Formula, Space group, Case, Functional, Remark, Result
CH2CHOH adsorbed on the Mo(110) surface, -, -, detailed balance with unit sticking on r2SCAN+rVV10//rev-vdW-DF2, the same calculation in rev-vdW-DF2 missed its lab check on binding energies, log10 of the rate constant for desorption in s⁻¹ at 200 °C -4.3; log10 of the rate constant for desorption in s⁻¹ at 300 °C -0.4; log10 of the rate constant for desorption in s⁻¹ at 400 °C 2.3
[AgI3]²⁻ in aqueous solution, -, "trigonal planar, singlet", B3LYP-D4/C-PCM with 12 explicit outer waters, -, mean distance from silver to the coordinated iodine atoms 2.840 Å; number of H-bonds donated to outer-shell waters 0.00; number of HOH···solute hydrogen bonds from the outer waters 8
monoclinic indium gallium zinc oxide (InGaZnO4), P2/m, "point defect N_O, row-ordered Ga/Zn, charge state +1, S = 1, at the O site coordinated by 2 Ga and 2 Zn (average distance 1.99 Å), approximately Cs symmetry", DFT-HSE06, this charge is never the stable one, total spin population on the Ga atoms -0.01 electrons; total spin population on the In atoms 0.00 electrons; total spin population on the N atoms 1.50 electrons; total spin population on the O atoms 0.41 electrons; total spin population on the Zn atoms 0.10 electrons
InAs (F-43m) with Cd on 3.7% of the In sites (6.6×10²⁰ cm⁻³), -, "periodic array of neutral dopants, at the undoped r2SCAN+rVV10 lattice, no spin-orbit coupling", DFT-r2SCAN, not checked against measurements, "VBM position above EF in the charged, jellium-compensated undoped cell with the same hole count 0.203 eV"